Relaxed structures from a DFT study of Ta at the coincidence interface of W(001) with TiN(001)

They can include metastable forms and reference structures, such as a clean host or a free molecule. Learned potentials proposed many of the starting structures, and made any amorphous part.

A periodic cell (1 Ta and 127 W atoms), relaxed in r2SCAN:
128
Lattice="12.676 0 0 0 12.676 0 0 0 12.676" pbc="T T T"
Ta 0 0 0
W 3.172 0 0
W 6.338 0 0
W 9.503 0 -0.001
W 0 3.173 0
W 3.172 3.172 0
W 6.338 3.17 0
W 9.504 3.172 0
W 0 6.338 0
W 3.169 6.339 0
W 6.338 6.338 0
W 9.506 6.338 0
W 0 9.504 -0.001
W 3.172 9.505 0
W 6.338 9.507 0
W 9.504 9.505 0
W 1.594 1.595 1.594
W 4.756 1.585 1.584
W 7.92 1.585 1.584
W 11.081 1.595 1.594
W 1.584 4.757 1.584
W 4.753 4.754 1.584
W 7.922 4.754 1.584
W 11.091 4.757 1.584
W 1.584 7.92 1.584
W 4.753 7.923 1.584
W 7.922 7.923 1.584
W 11.091 7.92 1.584
W 1.594 11.082 1.594
W 4.756 11.092 1.584
W 7.92 11.092 1.584
W 11.081 11.082 1.594
W 0 0 3.172
W 3.171 0 3.171
W 6.338 0 3.169
W 9.504 0 3.171
W 0 3.172 3.171
W 3.168 3.169 3.168
W 6.338 3.169 3.168
W 9.507 3.169 3.168
W 0 6.338 3.169
W 3.169 6.338 3.169
W 6.338 6.338 3.169
W 9.507 6.338 3.169
W 0 9.505 3.171
W 3.168 9.508 3.168
W 6.338 9.507 3.168
W 9.507 9.508 3.168
W 1.584 1.585 4.756
W 4.753 1.585 4.753
W 7.922 1.585 4.753
W 11.091 1.585 4.756
W 1.584 4.754 4.753
W 4.753 4.754 4.753
W 7.922 4.754 4.753
W 11.091 4.754 4.753
W 1.584 7.923 4.753
W 4.754 7.923 4.753
W 7.922 7.923 4.753
W 11.091 7.923 4.753
W 1.584 11.092 4.756
W 4.753 11.092 4.753
W 7.922 11.092 4.753
W 11.091 11.092 4.756
W 0 0 6.338
W 3.169 0 6.338
W 6.338 0 6.338
W 9.507 0 6.338
W 0 3.17 6.338
W 3.169 3.169 6.338
W 6.338 3.17 6.338
W 9.507 3.169 6.338
W 0 6.338 6.338
W 3.169 6.338 6.338
W 6.338 6.338 6.338
W 9.506 6.338 6.338
W 0 9.507 6.338
W 3.169 9.508 6.338
W 6.338 9.507 6.338
W 9.507 9.507 6.338
W 1.584 1.585 7.919
W 4.753 1.585 7.922
W 7.922 1.585 7.922
W 11.091 1.585 7.92
W 1.584 4.754 7.922
W 4.754 4.754 7.922
W 7.922 4.754 7.922
W 11.091 4.754 7.922
W 1.584 7.923 7.922
W 4.754 7.923 7.922
W 7.922 7.922 7.922
W 11.091 7.923 7.922
W 1.584 11.092 7.919
W 4.753 11.092 7.922
W 7.922 11.092 7.922
W 11.091 11.092 7.919
W 0 0 9.503
W 3.171 0 9.504
W 6.338 0 9.506
W 9.504 0 9.504
W 0 3.172 9.504
W 3.168 3.169 9.507
W 6.338 3.169 9.507
W 9.507 3.169 9.507
W 0 6.338 9.506
W 3.169 6.339 9.506
W 6.338 6.338 9.506
W 9.507 6.338 9.507
W 0 9.505 9.504
W 3.168 9.508 9.507
W 6.338 9.508 9.507
W 9.507 9.508 9.507
W 1.594 1.595 11.081
W 4.756 1.585 11.091
W 7.92 1.585 11.091
W 11.081 1.595 11.081
W 1.584 4.757 11.091
W 4.753 4.754 11.091
W 7.922 4.754 11.091
W 11.091 4.757 11.091
W 1.584 7.92 11.091
W 4.753 7.923 11.091
W 7.922 7.923 11.091
W 11.091 7.92 11.091
W 1.594 11.082 11.081
W 4.756 11.092 11.091
W 7.92 11.092 11.091
W 11.081 11.082 11.081

A periodic cell (1 Ta and 128 W atoms), relaxed in r2SCAN:
129
Lattice="12.676 0 0 0 12.676 0 0 0 12.676" pbc="T T T"
W 9.464 0.03 0.025
W 12.607 0.045 0.035
W 3.118 3.232 0.036
W 6.301 3.213 0.033
W 9.472 3.195 0.027
W 12.628 3.212 0.021
W 3.133 6.374 0.025
W 12.645 6.366 0.028
W 6.291 9.549 0.049
W 12.626 9.538 0.034
W 6.317 0.092 0.085
Ta 3.011 0.152 0.142
W 6.289 6.347 0.054
W 9.505 6.336 0.065
W 3.07 9.521 0.087
W 9.492 9.55 0.054
W 7.895 1.62 1.617
W 11.044 1.614 1.61
W 1.502 1.663 1.647
W 1.549 4.796 1.61
W 4.711 4.794 1.616
W 7.888 4.776 1.616
W 11.068 4.771 1.607
W 1.543 7.944 1.617
W 4.714 7.956 1.618
W 7.889 7.951 1.643
W 11.064 7.951 1.615
W 7.883 11.125 1.618
W 11.045 11.129 1.615
W 4.723 1.658 1.651
W 1.505 11.117 1.653
W 4.708 11.13 1.677
W 3.116 0.047 3.215
W 6.304 0.04 3.207
W 9.467 0.03 3.194
W 12.622 0.034 3.202
W 3.13 3.218 3.203
W 6.3 3.2 3.194
W 9.473 3.184 3.185
W 12.642 3.197 3.19
W 3.134 6.372 3.195
W 6.299 6.361 3.187
W 9.489 6.352 3.178
W 12.656 6.366 3.187
W 3.123 9.535 3.208
W 6.299 9.54 3.196
W 9.479 9.542 3.185
W 12.64 9.54 3.194
W 11.103 4.735 4.738
W 7.891 4.752 4.746
W 7.894 7.947 4.723
W 11.087 7.948 4.745
W 1.536 1.629 4.782
W 4.715 1.627 4.777
W 7.891 1.611 4.774
W 11.055 1.605 4.777
W 1.558 4.785 4.777
W 4.709 4.781 4.773
W 1.552 7.948 4.775
W 4.718 7.954 4.774
W 1.536 11.126 4.778
W 4.712 11.127 4.758
W 7.886 11.122 4.774
W 11.059 11.132 4.772
W 9.625 6.215 6.225
W 3.094 0.068 6.324
W 6.311 0.057 6.34
W 6.276 6.308 6.306
W 3.107 9.529 6.34
W 9.534 9.566 6.302
W 9.47 0.031 6.364
W 12.633 0.036 6.361
W 3.128 3.207 6.362
W 6.302 3.19 6.356
W 9.487 3.169 6.351
W 12.65 3.189 6.366
W 3.134 6.37 6.364
W 12.671 6.354 6.351
W 6.303 9.536 6.353
W 12.65 9.539 6.355
W 8.192 7.659 7.498
W 4.608 11.231 7.748
W 1.543 1.621 7.948
W 4.704 1.637 7.936
W 7.892 1.619 7.941
W 11.055 1.608 7.949
W 7.907 4.745 7.922
W 1.555 4.785 7.949
W 4.711 4.771 7.941
W 1.545 7.949 7.941
W 11.099 7.933 7.921
W 4.71 7.954 7.948
W 1.526 11.136 7.937
W 7.885 11.125 7.947
W 11.069 11.128 7.94
W 11.085 4.755 7.955
W 7.081 8.75 9.168
W 9.462 0.025 9.533
W 12.627 0.034 9.533
W 3.113 0.051 9.543
W 6.298 0.116 9.526
W 3.129 3.212 9.533
W 6.301 3.198 9.533
W 9.473 3.193 9.532
W 12.64 3.2 9.534
W 6.303 6.274 9.542
W 3.137 6.378 9.534
W 9.479 6.359 9.525
W 12.646 6.367 9.532
W 3.046 9.544 9.528
W 9.565 9.533 9.539
W 12.641 9.539 9.533
W 5.582 10.261 9.836
W 7.888 1.627 11.124
W 11.042 1.616 11.116
W 1.51 1.652 11.101
W 4.701 1.661 11.135
W 1.547 4.797 11.116
W 4.71 4.786 11.125
W 7.897 4.765 11.13
W 11.057 4.783 11.115
W 11.074 7.942 11.129
W 1.535 7.951 11.126
W 4.721 7.963 11.118
W 1.5 11.138 11.137
W 7.879 11.119 11.117
W 11.052 11.128 11.125
W 7.977 7.862 11.332
W 4.469 11.363 11.502

A periodic cell (36 N, 1 Ta, 36 Ti and 70 W atoms), relaxed in r2SCAN with the first 26 atoms held:
143
Lattice="6.3378 6.3378 0 -6.3378 6.3378 0 -0.3245 -0.1591 23.2528" pbc="T T T"
N -2.118 2.062 18.87
N -2.119 6.201 18.91
Ti 0.068 2.067 19.05
Ti -2.116 4.141 18.964
Ti 2.026 4.206 18.97
Ti -4.272 6.193 19.004
Ti 0.036 6.19 19.003
Ti 2.041 8.398 19.037
Ti 0.068 10.536 18.996
N -4.201 4.13 19.093
N -0.037 4.132 19.072
Ti 4.22 6.175 19.131
N -6.37 6.317 19.1
N 2.133 6.314 19.102
N -4.193 8.297 19.132
N -0.04 8.288 19.119
Ti -2.117 8.389 19.137
N -2.12 10.441 19.359
W -0.519 0.673 21.23
W -3.765 3.986 21.232
W -0.496 3.985 21.228
W 2.596 7.008 21.234
W -3.68 7.329 21.275
W -0.574 7.338 21.261
W 2.849 3.907 21.353
W -0.785 10.265 21.368
W -0.213 0.962 1.128
W -3.377 4.123 1.118
W -0.228 4.121 1.119
W -3.395 7.274 1.139
W -0.207 7.276 1.134
W 2.946 7.302 1.131
W 2.938 4.126 1.151
W -0.204 10.463 1.154
W -1.8 2.536 2.679
W 1.363 2.53 2.701
W -4.966 5.7 2.705
W -1.8 5.695 2.685
W 1.367 5.703 2.699
W 4.538 5.708 2.718
W -1.8 8.866 2.737
W 1.375 8.87 2.703
W -0.214 0.941 4.283
W -3.382 4.109 4.282
W -0.211 4.112 4.291
W 2.958 4.11 4.29
W -3.384 7.276 4.295
W -0.212 7.28 4.286
W 2.956 7.281 4.294
W -0.212 10.448 4.295
W -1.792 2.521 5.844
W 1.379 2.519 5.865
W -4.967 5.687 5.879
W -1.793 5.693 5.855
W 1.378 5.693 5.863
W 4.539 5.69 5.884
W -1.797 8.859 5.897
W 1.374 8.855 5.875
W -0.203 0.928 7.436
W -3.375 4.103 7.435
W -0.195 4.106 7.446
W 2.962 4.098 7.44
W -0.207 7.271 7.44
W -0.21 10.43 7.442
W -3.383 7.265 7.463
W 2.957 7.269 7.474
W -1.766 2.529 8.977
W -1.77 5.663 9.009
W 1.361 2.522 9.051
W -4.972 5.661 9.073
W 1.369 5.674 9.062
W 4.566 5.662 9.058
W -1.811 8.827 9.09
W 1.355 8.879 9.062
W -3.058 4.068 10.548
W 2.838 4.074 10.538
W -0.257 7.089 10.548
W -0.204 10.423 10.531
W -0.265 1.153 10.554
W -3.454 7.125 10.573
Ta 3.008 7.35 10.662
N -2.185 4.15 12.535
N -0.038 1.984 12.553
Ti -0.03 4.141 12.592
N 2.137 4.129 12.6
N -0.054 6.307 12.571
Ti -2.074 2.109 12.741
Ti -2.101 6.216 12.684
N -4.19 6.325 12.675
N 4.157 6.298 12.722
N 2.146 8.3 12.699
Ti -4.304 8.428 12.692
N -0.023 10.484 12.687
Ti -4.313 4.165 12.791
Ti -6.289 6.191 12.79
Ti 1.988 6.157 12.762
N -2.097 8.413 12.847
Ti 0.028 8.436 12.794
Ti -2.076 10.498 12.796
Ti -0.012 2.025 14.74
Ti -2.136 4.149 14.736
N -0.016 4.142 14.701
N -2.115 2.043 14.805
N -4.234 4.145 14.822
Ti 2.108 4.135 14.803
N -2.122 6.249 14.792
N 2.092 6.248 14.84
N -6.353 6.266 14.842
Ti -4.202 6.293 14.796
Ti -0.028 6.259 14.765
Ti 4.187 6.295 14.767
Ti -2.153 8.342 14.795
Ti 2.14 8.337 14.779
N -4.245 8.376 14.828
N -0.011 8.364 14.855
N -2.129 10.488 14.868
Ti -0.024 10.484 14.854
N 0.005 2.032 16.911
Ti -4.22 4.126 16.91
N -2.117 4.141 16.88
Ti -0.024 4.123 16.874
N 2.103 4.137 16.918
N -0.007 6.249 16.904
N -4.233 6.258 16.916
N 2.093 8.363 16.929
N -0.012 10.478 16.949
Ti -2.112 1.989 16.955
N 4.218 6.234 16.96
Ti -6.375 6.285 16.951
Ti -2.117 6.3 16.954
Ti 2.131 6.276 16.953
Ti -4.204 8.364 16.992
N -2.121 8.383 16.986
Ti -0.044 8.353 16.979
Ti -2.124 10.47 17.016
W -2.128 2.377 22.719
W 1.03 5.544 22.747
W -2.126 5.557 22.723
W 1.021 2.387 22.764
W -5.286 5.545 22.751
W 4.205 5.584 22.84
W 1.058 8.727 22.765
W -2.13 8.697 22.902

A periodic cell (36 N, 1 Ta, 36 Ti and 70 W atoms), relaxed in r2SCAN with the first 26 atoms held:
143
Lattice="6.3378 6.3378 0 -6.3378 6.3378 0 -0.3245 -0.1591 23.2528" pbc="T T T"
N -2.118 2.062 18.87
N -2.119 6.201 18.91
Ti 0.068 2.067 19.05
Ti -2.116 4.141 18.964
Ti 2.026 4.206 18.97
Ti -4.272 6.193 19.004
Ti 0.036 6.19 19.003
Ti 2.041 8.398 19.037
Ti 0.068 10.536 18.996
N -4.201 4.13 19.093
N -0.037 4.132 19.072
Ti 4.22 6.175 19.131
N -6.37 6.317 19.1
N 2.133 6.314 19.102
N -4.193 8.297 19.132
N -0.04 8.288 19.119
Ti -2.117 8.389 19.137
N -2.12 10.441 19.359
W -0.519 0.673 21.23
W -3.765 3.986 21.232
W -0.496 3.985 21.228
W 2.596 7.008 21.234
W -3.68 7.329 21.275
W -0.574 7.338 21.261
W 2.849 3.907 21.353
W -0.785 10.265 21.368
W -0.214 0.986 1.127
W -3.377 4.147 1.118
W -0.228 4.146 1.119
W -3.396 7.299 1.141
W -0.206 7.301 1.135
W 2.947 7.326 1.129
W 2.938 4.151 1.151
W -0.204 10.49 1.154
W -1.8 2.571 2.681
W 1.363 2.565 2.701
W -4.967 5.736 2.703
W -1.8 5.73 2.683
W 1.367 5.737 2.7
W 4.537 5.745 2.721
W -1.799 8.903 2.734
W 1.376 8.905 2.704
W -0.213 0.988 4.284
W -3.381 4.158 4.282
W -0.211 4.156 4.291
W 2.958 4.158 4.291
W -3.383 7.324 4.297
W -0.211 7.327 4.286
W 2.956 7.329 4.293
W -0.212 10.496 4.295
W -1.792 5.747 5.844
W -1.793 2.575 5.856
W 1.378 2.575 5.864
W 1.379 5.749 5.864
W 4.541 5.747 5.892
W -4.965 5.75 5.877
W -1.799 8.917 5.889
W 1.371 8.918 5.878
W -0.208 0.996 7.44
W -3.374 4.166 7.435
W -0.194 4.163 7.447
W 2.962 4.171 7.441
W -0.202 7.34 7.437
W -0.21 10.51 7.443
W -3.38 7.338 7.474
W 2.955 7.342 7.464
W -1.769 2.605 9.012
W -1.767 5.739 8.976
W 1.36 5.746 9.05
W 1.369 2.594 9.064
W -4.982 5.729 9.061
W 4.527 5.777 9.087
W -1.772 8.943 9.061
W 1.366 8.947 9.073
W -0.255 1.172 10.546
W -3.06 4.201 10.548
W 2.837 4.196 10.539
W -0.204 10.521 10.531
W -0.266 7.109 10.556
W 2.886 7.48 10.575
Ta -3.327 7.256 10.665
N -2.185 4.115 12.535
N -0.055 1.956 12.568
Ti -0.03 4.123 12.59
N 2.136 4.133 12.601
N -0.038 6.28 12.557
Ti -2.099 2.051 12.679
Ti -2.076 6.156 12.749
Ti 2.035 6.172 12.694
N -4.191 6.305 12.7
N -2.18 8.304 12.73
N 2.148 8.279 12.673
N -0.023 10.454 12.688
Ti 1.985 2.106 12.761
Ti -4.313 4.098 12.791
Ti -6.313 6.164 12.799
N 4.24 6.187 12.839
Ti 0.053 8.408 12.784
Ti -2.076 10.437 12.795
Ti -2.135 4.115 14.737
N -0.016 4.123 14.701
N -2.122 2.016 14.787
Ti -0.026 2.006 14.754
N -4.234 4.12 14.822
Ti 2.107 4.13 14.803
N -2.116 6.221 14.81
Ti -0.013 6.239 14.751
N 2.094 6.228 14.822
Ti -4.198 6.265 14.787
Ti 4.185 6.264 14.789
Ti -2.152 8.308 14.774
N -0.016 8.339 14.842
Ti 2.135 8.312 14.787
N -4.247 8.356 14.845
N -6.35 6.241 14.854
N -2.13 10.452 14.867
Ti -0.025 10.454 14.855
N 0.002 2.021 16.915
Ti -4.221 4.114 16.909
N -2.117 4.125 16.88
Ti -0.023 4.116 16.875
N 2.103 4.128 16.917
N -4.235 6.244 16.921
N -0.004 6.238 16.899
Ti -2.118 6.29 16.943
N 2.095 8.35 16.924
N -0.012 10.462 16.949
Ti -2.111 1.979 16.965
N 4.219 6.22 16.974
Ti -6.373 6.272 16.963
Ti 2.13 6.263 16.97
Ti -0.045 8.34 16.968
Ti -4.205 8.352 16.974
N -2.121 8.369 16.972
Ti -2.124 10.451 17.015
W -2.128 2.39 22.721
W -2.126 5.571 22.723
W 1.028 5.557 22.748
W 1.023 2.401 22.762
W -5.285 5.558 22.752
W 4.205 5.596 22.839
W 1.057 8.741 22.765
W -2.129 8.71 22.902

A periodic cell (36 N, 1 Ta, 36 Ti and 70 W atoms), relaxed in r2SCAN with the first 26 atoms held:
143
Lattice="6.3378 6.3378 0 -6.3378 6.3378 0 -0.3245 -0.1591 23.2528" pbc="T T T"
N -2.118 2.062 18.87
N -2.119 6.201 18.91
Ti 0.068 2.067 19.05
Ti -2.116 4.141 18.964
Ti 2.026 4.206 18.97
Ti -4.272 6.193 19.004
Ti 0.036 6.19 19.003
Ti 2.041 8.398 19.037
Ti 0.068 10.536 18.996
N -4.201 4.13 19.093
N -0.037 4.132 19.072
Ti 4.22 6.175 19.131
N -6.37 6.317 19.1
N 2.133 6.314 19.102
N -4.193 8.297 19.132
N -0.04 8.288 19.119
Ti -2.117 8.389 19.137
N -2.12 10.441 19.359
W -0.519 0.673 21.23
W -3.765 3.986 21.232
W -0.496 3.985 21.228
W 2.596 7.008 21.234
W -3.68 7.329 21.275
W -0.574 7.338 21.261
W 2.849 3.907 21.353
W -0.785 10.265 21.368
W -0.22 0.969 1.127
W -3.384 4.13 1.117
W -0.235 4.129 1.117
W -3.402 7.282 1.137
W -0.213 7.283 1.133
W 2.939 7.309 1.128
W 2.93 4.133 1.15
W -0.212 10.471 1.152
W -1.811 2.546 2.675
W 1.353 2.54 2.697
W -4.976 5.711 2.701
W -1.811 5.706 2.682
W 1.357 5.713 2.697
W 4.527 5.719 2.716
W -1.81 8.877 2.734
W 1.365 8.88 2.702
W -0.227 0.953 4.281
W -3.395 4.124 4.28
W -0.224 4.124 4.284
W 2.943 4.123 4.29
W -3.397 7.29 4.292
W -0.225 7.294 4.283
W 2.942 7.295 4.289
W -0.227 10.462 4.29
W -1.811 2.536 5.834
W -1.809 5.709 5.848
W 1.361 2.533 5.856
W -4.985 5.706 5.873
W 1.362 5.709 5.861
W 4.523 5.705 5.882
W -1.815 8.876 5.895
W 1.352 8.875 5.878
W -0.225 0.946 7.441
W -3.394 4.122 7.433
W -0.209 4.125 7.434
W 2.938 4.114 7.443
W -0.224 7.292 7.438
W -0.235 10.452 7.435
W -3.4 7.285 7.459
W 2.929 7.29 7.455
W -1.803 2.557 8.945
W 1.353 2.553 9.04
W -1.784 5.684 8.991
W -4.991 5.674 9.068
W 1.337 5.698 9.06
W 4.493 5.696 9.057
W -1.823 8.852 9.09
W 1.34 8.897 9.077
W 2.82 4.114 10.542
W -0.235 10.466 10.526
Ta -0.349 1.149 10.604
W -3.038 4.103 10.551
W -3.452 7.147 10.564
W -0.286 7.086 10.557
W 2.904 7.433 10.575
N -2.176 4.14 12.534
N -0.049 1.981 12.59
Ti -0.024 4.143 12.593
N 2.146 4.136 12.604
N -0.044 6.297 12.568
Ti -2.117 2.08 12.728
Ti -2.104 6.211 12.686
Ti 2.032 6.181 12.697
N -4.186 6.323 12.675
N 2.149 8.294 12.675
Ti -4.298 8.431 12.701
N -0.014 10.469 12.686
Ti -4.303 4.144 12.792
Ti -6.27 6.164 12.836
N 4.249 6.24 12.79
N -2.099 8.398 12.839
Ti 0.042 8.425 12.791
Ti -2.064 10.481 12.808
Ti -0.009 2.025 14.746
Ti -2.132 4.139 14.731
N -0.01 4.139 14.695
N -2.114 2.036 14.802
N -4.226 4.138 14.822
Ti 2.113 4.139 14.804
N -2.111 6.24 14.791
N 2.099 6.243 14.822
Ti -4.191 6.286 14.798
Ti -0.012 6.254 14.751
Ti 4.195 6.29 14.783
Ti -2.145 8.331 14.796
Ti 2.14 8.327 14.788
N -4.239 8.373 14.831
N -6.344 6.258 14.868
N -0.005 8.356 14.852
N -2.119 10.478 14.875
Ti -0.012 10.47 14.862
N 0.008 2.031 16.918
Ti -4.215 4.122 16.908
N -2.114 4.138 16.88
Ti -0.02 4.124 16.873
N 2.106 4.136 16.917
N -0.003 6.246 16.898
N -4.229 6.254 16.919
N 2.097 8.358 16.927
Ti -2.107 1.987 16.957
N 4.221 6.229 16.971
Ti -6.37 6.284 16.955
Ti -2.113 6.298 16.954
Ti 2.133 6.271 16.966
Ti -0.042 8.345 16.979
Ti -4.201 8.363 16.989
N -2.118 8.379 16.985
Ti -2.122 10.465 17.016
N -0.008 10.472 16.953
W -2.132 2.381 22.717
W 1.025 5.549 22.746
W -2.13 5.561 22.722
W 1.018 2.391 22.761
W -5.29 5.549 22.75
W 4.201 5.587 22.838
W 1.053 8.731 22.765
W -2.133 8.701 22.901

A periodic cell (36 N, 1 Ta, 36 Ti and 70 W atoms), relaxed in r2SCAN with the first 26 atoms held:
143
Lattice="6.3378 6.3378 0 -6.3378 6.3378 0 -0.3245 -0.1591 23.2528" pbc="T T T"
N -2.118 2.062 18.87
N -2.119 6.201 18.91
Ti 0.068 2.067 19.05
Ti -2.116 4.141 18.964
Ti 2.026 4.206 18.97
Ti -4.272 6.193 19.004
Ti 0.036 6.19 19.003
Ti 2.041 8.398 19.037
Ti 0.068 10.536 18.996
N -4.201 4.13 19.093
N -0.037 4.132 19.072
Ti 4.22 6.175 19.131
N -6.37 6.317 19.1
N 2.133 6.314 19.102
N -4.193 8.297 19.132
N -0.04 8.288 19.119
Ti -2.117 8.389 19.137
N -2.12 10.441 19.359
W -0.519 0.673 21.23
W -3.765 3.986 21.232
W -0.496 3.985 21.228
W 2.596 7.008 21.234
W -3.68 7.329 21.275
W -0.574 7.338 21.261
W 2.849 3.907 21.353
W -0.785 10.265 21.368
W -0.22 0.979 1.126
W -3.384 4.14 1.117
W -0.235 4.139 1.116
W 2.93 4.143 1.149
W -3.403 7.292 1.137
W -0.214 7.293 1.134
W 2.94 7.319 1.127
W -0.212 10.482 1.152
W -1.811 2.56 2.678
W 1.352 2.555 2.698
W -4.977 5.725 2.703
W -1.811 5.72 2.678
W 1.357 5.727 2.696
W 4.527 5.734 2.718
W -1.811 8.892 2.732
W 1.365 8.895 2.7
W -0.227 0.974 4.281
W -3.396 4.143 4.28
W -0.224 4.144 4.283
W 2.943 4.144 4.29
W -3.398 7.31 4.29
W -0.226 7.314 4.283
W 2.942 7.315 4.289
W -0.227 10.482 4.29
W -1.81 2.559 5.848
W -1.811 5.732 5.833
W 1.361 2.559 5.862
W -4.986 5.729 5.878
W 1.361 5.734 5.854
W 4.522 5.73 5.89
W -1.815 8.901 5.887
W 1.352 8.899 5.872
W -0.225 0.975 7.438
W -3.394 4.145 7.432
W -0.21 4.144 7.434
W 2.938 4.152 7.443
W -0.225 7.321 7.44
W -0.236 10.487 7.435
W -3.409 7.316 7.453
W 2.938 7.321 7.46
W -1.805 5.71 8.943
W -1.783 2.584 8.993
W 1.353 5.714 9.039
W 1.337 2.57 9.062
W -4.998 5.71 9.076
W 4.515 5.751 9.087
W -1.845 8.907 9.06
W 1.347 8.932 9.068
W 2.82 4.153 10.543
W -0.234 10.476 10.526
W -0.285 1.178 10.556
W -3.038 4.166 10.551
Ta -0.348 7.111 10.605
W -3.439 7.169 10.572
W 2.889 7.457 10.566
N -2.177 4.126 12.534
N -0.044 1.968 12.565
Ti -0.025 4.122 12.593
N 2.146 4.127 12.604
N -0.049 6.284 12.593
Ti -2.103 2.056 12.682
Ti -2.119 6.188 12.734
Ti 2.04 6.171 12.705
N -4.189 6.311 12.676
N 2.152 8.281 12.673
Ti -4.306 8.421 12.694
N -0.015 10.47 12.686
Ti -4.304 4.119 12.792
Ti -6.299 6.175 12.796
N 4.237 6.204 12.829
N -2.087 8.364 12.803
Ti 0.068 8.435 12.832
Ti -2.065 10.456 12.808
Ti -0.01 2.012 14.739
Ti -2.133 4.126 14.732
N -0.011 4.126 14.696
N -2.111 2.025 14.787
N -4.227 4.129 14.822
Ti 2.114 4.126 14.804
N -2.115 6.229 14.806
Ti -0.011 6.24 14.756
N 2.1 6.232 14.827
Ti -4.198 6.277 14.796
Ti 4.192 6.275 14.789
Ti -2.144 8.316 14.791
Ti 2.145 8.318 14.79
N -4.24 8.362 14.826
N -6.344 6.25 14.85
N -0.006 8.348 14.87
N -2.119 10.464 14.876
Ti -0.013 10.468 14.862
N 0.007 2.024 16.91
Ti -4.215 4.119 16.908
N -2.114 4.129 16.879
Ti -0.021 4.116 16.873
N 2.106 4.129 16.917
N -4.232 6.25 16.918
N -0.002 6.239 16.906
Ti -2.113 6.291 16.946
N 2.099 8.354 16.927
Ti -2.108 1.982 16.964
N 4.222 6.224 16.974
Ti -6.371 6.28 16.962
Ti 2.133 6.265 16.967
Ti -0.041 8.342 16.972
Ti -4.201 8.358 16.988
N -2.119 8.375 16.983
Ti -2.122 10.457 17.016
N -0.008 10.469 16.953
W -2.132 2.387 22.719
W -2.13 5.567 22.721
W 1.025 5.554 22.746
W 1.018 2.396 22.761
W -5.29 5.554 22.751
W 4.202 5.592 22.838
W 1.053 8.737 22.764
W -2.133 8.706 22.901

A periodic cell (36 N, 1 Ta, 36 Ti and 70 W atoms), relaxed in r2SCAN with the first 26 atoms held:
143
Lattice="6.3378 6.3378 0 -6.3378 6.3378 0 -0.3245 -0.1591 23.2528" pbc="T T T"
N -2.118 2.062 18.87
N -2.119 6.201 18.91
Ti 0.068 2.067 19.05
Ti -2.116 4.141 18.964
Ti 2.026 4.206 18.97
Ti -4.272 6.193 19.004
Ti 0.036 6.19 19.003
Ti 2.041 8.398 19.037
Ti 0.068 10.536 18.996
N -4.201 4.13 19.093
N -0.037 4.132 19.072
Ti 4.22 6.175 19.131
N -6.37 6.317 19.1
N 2.133 6.314 19.102
N -4.193 8.297 19.132
N -0.04 8.288 19.119
Ti -2.117 8.389 19.137
N -2.12 10.441 19.359
W -0.519 0.673 21.23
W -3.765 3.986 21.232
W -0.496 3.985 21.228
W 2.596 7.008 21.234
W -3.68 7.329 21.275
W -0.574 7.338 21.261
W 2.849 3.907 21.353
W -0.785 10.265 21.368
W -0.219 0.975 1.126
W -3.383 4.136 1.117
W -0.234 4.135 1.116
W 2.931 4.139 1.149
W -3.402 7.288 1.137
W -0.213 7.289 1.133
W 2.94 7.315 1.128
W -0.211 10.477 1.151
W 1.354 2.549 2.698
W -1.809 2.554 2.675
W -4.975 5.719 2.7
W -1.809 5.714 2.679
W 1.358 5.721 2.697
W 4.529 5.727 2.718
W -1.809 8.886 2.734
W 1.367 8.889 2.7
W -0.225 0.966 4.282
W -3.394 4.135 4.277
W -0.223 4.136 4.283
W 2.946 4.135 4.288
W -3.396 7.302 4.291
W -0.223 7.305 4.285
W 2.943 7.306 4.289
W -0.225 10.474 4.289
W -1.808 2.549 5.836
W -1.808 5.723 5.834
W 1.364 2.548 5.862
W -4.982 5.719 5.872
W 1.365 5.723 5.861
W 4.526 5.719 5.89
W -1.812 8.891 5.894
W 1.356 8.889 5.871
W -0.224 0.966 7.44
W -3.394 4.136 7.429
W -0.206 4.136 7.433
W 2.946 4.136 7.441
W -0.222 7.305 7.44
W -0.236 10.472 7.436
W -3.402 7.307 7.455
W 2.936 7.304 7.457
W -1.777 2.557 8.959
W -1.778 5.717 8.951
W 1.346 2.564 9.06
W -4.999 5.709 9.061
W 1.346 5.707 9.058
W 4.516 5.729 9.088
W -1.821 8.88 9.09
W 1.339 8.904 9.062
W 2.823 4.137 10.544
W -0.215 10.473 10.527
W -0.292 1.18 10.557
Ta -3.048 4.146 10.585
W -0.292 7.083 10.559
W -3.433 7.167 10.56
W 2.904 7.442 10.563
N -0.041 1.971 12.563
N -2.176 4.133 12.561
Ti -0.021 4.131 12.593
N 2.141 4.13 12.606
N -0.042 6.291 12.566
Ti -2.093 2.044 12.7
Ti -2.095 6.223 12.709
Ti 2.032 6.184 12.693
N -4.184 6.306 12.673
N 2.153 8.294 12.674
Ti -4.307 8.416 12.691
N -0.024 10.468 12.69
Ti -4.323 4.123 12.83
Ti -6.301 6.176 12.794
N 4.235 6.212 12.825
N -2.104 8.386 12.833
Ti 0.036 8.42 12.79
Ti -2.071 10.467 12.813
Ti -0.009 2.014 14.739
Ti -2.13 4.131 14.735
N -0.011 4.132 14.694
N -2.112 2.028 14.792
N -4.229 4.131 14.839
Ti 2.109 4.131 14.805
N -2.112 6.235 14.797
Ti -0.011 6.249 14.751
N 2.097 6.236 14.823
Ti -4.195 6.279 14.793
Ti 4.189 6.281 14.792
Ti -2.15 8.324 14.801
Ti 2.142 8.322 14.786
N -4.242 8.366 14.828
N -6.345 6.252 14.85
N -0.007 8.351 14.852
N -2.123 10.47 14.879
Ti -0.017 10.468 14.864
N 0.007 2.026 16.911
Ti -4.215 4.12 16.904
N -2.113 4.133 16.884
Ti -0.02 4.119 16.873
N 2.104 4.132 16.916
N -0.003 6.243 16.898
N -4.232 6.252 16.918
Ti -2.115 6.293 16.95
N 2.097 8.355 16.927
Ti -2.109 1.985 16.962
N 4.221 6.226 16.974
Ti -6.371 6.28 16.961
Ti 2.132 6.268 16.969
Ti -0.041 8.344 16.977
Ti -4.202 8.36 16.991
N -2.118 8.376 16.986
Ti -2.126 10.461 17.018
N -0.01 10.469 16.953
W -2.131 2.384 22.717
W -2.129 5.564 22.721
W 1.025 5.552 22.746
W 1.019 2.394 22.762
W -5.289 5.552 22.75
W 4.202 5.59 22.838
W 1.054 8.734 22.764
W -2.132 8.704 22.901
